r2SCAN run on TaP (I4_1md), free-standing wire, 0.41 nm across and running along [110],, Ta2P2 per period, 4 atoms in total (remark: magnetic here, unlike the bulk, perhaps spuriously) finished: mean change in bond length on relaxing from the ideal cut = -4.5 %, largest distance between nuclei across the wire = 3.0 Å
r2SCAN run on PtAl (P213), free-standing 0.55 nm diameter [100] nanowire, 8 atoms per repeat, as Al4Pt4 (remark: partly reconstructed from the ideal cut) finished: mean change in bond length on relaxing from the ideal cut = 4.1 %, largest distance between nuclei across the wire = 3.7 Å
r2SCAN run on TaN (P-6m2), free-standing 0.92 nm diameter [2-1-10] nanowire, 18 atoms per repeat, as Ta9N9 (remark: magnetic here, unlike the bulk, perhaps spuriously) finished: mean change in bond length on relaxing from the ideal cut = -2.9 %, largest distance between nuclei across the wire = 8.6 Å
r2SCAN run on VSi2 (P6_222), free-standing wire, 0.48 nm across and running along [0001],, V3Si6 per period, 9 atoms in total (remark: partly reconstructed from the ideal cut; magnetic here, unlike the bulk, perhaps spuriously) finished: mean change in bond length on relaxing from the ideal cut = 1.5 %, largest distance between nuclei across the wire = 3.4 Å
r2SCAN run on NbAs (I4_1md), free-standing wire, 0.62 nm across and running along [100],, Nb3As3 per period, 6 atoms in total finished: mean change in bond length on relaxing from the ideal cut = 0.7 %, largest distance between nuclei across the wire = 3.9 Å
r2SCAN run on RhSi (P213), free-standing 0.44 nm diameter [110] nanowire, 8 atoms per repeat, as Rh4Si4 (remark: partly reconstructed from the ideal cut) finished: mean change in bond length on relaxing from the ideal cut = 0.6 %, largest distance between nuclei across the wire = 3.6 Å
r2SCAN run on Al (Fm-3m), free-standing wire, 0.55 nm across and running along [100],, periodic cell containing 6 atoms (remark: partly reconstructed from the ideal cut) finished: mean change in bond length on relaxing from the ideal cut = -0.4 %, largest distance between nuclei across the wire = 3.4 Å
PBEsol run on Co (P6_3/mmc), free-standing wire, 0.58 nm across and running along [0001],, periodic cell containing 10 atoms finished: mean change in bond length on relaxing from the ideal cut = -2.8 %, largest distance between nuclei across the wire = 4.9 Å
r2SCAN run on CoSi2 (Fm-3m), free-standing wire, 0.46 nm across and running along [110],, Co2Si3 per period, 5 atoms in total (remark: magnetic here, unlike the bulk, perhaps spuriously) finished: mean change in bond length on relaxing from the ideal cut = -5.4 %, largest distance between nuclei across the wire = 4.2 Å
r2SCAN run on Ta (Im-3m), free-standing wire, 1.06 nm across and running along [100],, periodic cell containing 16 atoms (remark: magnetic here, unlike the bulk, perhaps spuriously) finished: mean change in bond length on relaxing from the ideal cut = -2.6 %, largest distance between nuclei across the wire = 9.3 Å
r2SCAN run on Nb (Im-3m), free-standing wire, 1.73 nm across and running along [111],, periodic cell containing 37 atoms (remark: magnetic here, unlike the bulk, perhaps spuriously) finished: mean change in bond length on relaxing from the ideal cut = -1.5 %, largest distance between nuclei across the wire = 15.7 Å
r2SCAN run on TiAl (P4/mmm), free-standing wire, 0.85 nm across and running along [100],, indices of the four-atom cell, 14 atoms per repeat, as Al7Ti7 (remark: magnetic here, unlike the bulk, perhaps spuriously) finished: mean change in bond length on relaxing from the ideal cut = -1.9 %, largest distance between nuclei across the wire = 7.0 Å
r2SCAN run on NiAl (Pm-3m), free-standing 0.65 nm diameter [111] nanowire, 14 atoms per repeat, as Al7Ni7 finished: mean change in bond length on relaxing from the ideal cut = -2.4 %, largest distance between nuclei across the wire = 4.6 Å
r2SCAN run on Ir (Fm-3m), free-standing wire, 1.69 nm across and running along [110],, periodic cell containing 43 atoms finished: mean change in bond length on relaxing from the ideal cut = -1.0 %, largest distance between nuclei across the wire = 16.0 Å
r2SCAN run on ZrN (Fm-3m), free-standing wire, 0.43 nm across and running along [110],, Zr2N2 per period, 4 atoms in total (remark: magnetic here, unlike the bulk, perhaps spuriously) finished: mean change in bond length on relaxing from the ideal cut = -11 %, largest distance between nuclei across the wire = 2.5 Å
r2SCAN run on Mo3Al (Pm-3n), free-standing 0.42 nm diameter [111] nanowire, 8 atoms per repeat, as Al2Mo6 (remark: partly reconstructed from the ideal cut; magnetic here, unlike the bulk, perhaps spuriously) finished: mean change in bond length on relaxing from the ideal cut = -3.9 %, largest distance between nuclei across the wire = 3.4 Å
r2SCAN run on Rh (Fm-3m), free-standing wire, 0.63 nm across and running along [110],, periodic cell containing 6 atoms (remark: magnetic here, unlike the bulk, perhaps spuriously) finished: mean change in bond length on relaxing from the ideal cut = -2.6 %, largest distance between nuclei across the wire = 5.5 Å
r2SCAN run on IrAl (Pm-3m), free-standing wire, 0.96 nm across and running along [100],, Al8Ir8 per period, 16 atoms in total finished: mean change in bond length on relaxing from the ideal cut = -1.2 %, largest distance between nuclei across the wire = 8.5 Å
r2SCAN run on NiSi (Pnma), free-standing wire, 0.77 nm across and running along [100],, Ni10Si10 per period, 20 atoms in total (remark: partly reconstructed from the ideal cut) finished: mean change in bond length on relaxing from the ideal cut = 0.3 %, largest distance between nuclei across the wire = 6.7 Å
r2SCAN run on Ag (Fm-3m), free-standing 1.06 nm diameter [100] nanowire, 21 atoms per repeat finished: mean change in bond length on relaxing from the ideal cut = -1.4 %, largest distance between nuclei across the wire = 8.9 Å
r2SCAN run on Os (P63/mmc), free-standing 0.64 nm diameter [0001] nanowire, 10 atoms per repeat (remark: magnetic here, unlike the bulk, perhaps spuriously) finished: mean change in bond length on relaxing from the ideal cut = -2.9 %, largest distance between nuclei across the wire = 5.4 Å
r2SCAN run on Mo (Im-3m), free-standing wire, 1.71 nm across and running along [110],, periodic cell containing 65 atoms finished: mean change in bond length on relaxing from the ideal cut = -1.4 %, largest distance between nuclei across the wire = 15.9 Å
r2SCAN run on TiSi2 (Fddd), free-standing 0.81 nm diameter [010] nanowire, with a the shortest axis and c the longest, 30 atoms per repeat, as Ti10Si20 (remark: partly reconstructed from the ideal cut; magnetic here, unlike the bulk, perhaps spuriously) finished: mean change in bond length on relaxing from the ideal cut = -1.1 %, largest distance between nuclei across the wire = 7.5 Å
r2SCAN run on Pd2Si (P-62m), free-standing wire, 0.96 nm across and running along [0001],, Pd12Si6 per period, 18 atoms in total finished: mean change in bond length on relaxing from the ideal cut = -1.7 %, largest distance between nuclei across the wire = 8.3 Å